{"formula": "Ta2W4Mo", "sg": "#166", "case": "uniaxial [0001] strain of +1.6%, laterally clamped", "xc": "PBEsol", "electronic DOS in a window of about ±0.2 eV centered on the Fermi energy [states/eV per atom]": 0.387, "energy difference ΔE with respect to the unstrained lattice [meV/atom]": 5.234, "uniaxial stress σ (positive in tension) [GPa]": 6.217}
{"formula": "YZr2", "sg": "#166", "xc": "r2SCAN", "electronic DOS in a window of about ±0.2 eV centered on the Fermi energy [states/eV per atom]": 1.289, "mean carrier speed at the Fermi energy [10⁵ m/s]": 2.618, "isotropically averaged Drude plasma energy [eV]": 3.424, "in-plane Drude plasma frequency [eV]": 3.480, "direction-averaged ρλ [10⁻¹⁶ Ω m²]": 13.36, "in-plane ρλ product [10⁻¹⁶ Ω m²]": 13.01}
{"formula": "Zr3C2", "sg": "#12", "xc": "SCAN", "electronic DOS in a window of about ±0.2 eV centered on the Fermi energy [states/eV per atom]": 0.362}
{"formula": "Sn3STe5", "sg": "P3m1", "xc": "LDA", "electronic DOS in a window of about ±0.2 eV centered on the Fermi energy [states/eV per atom]": 0.529}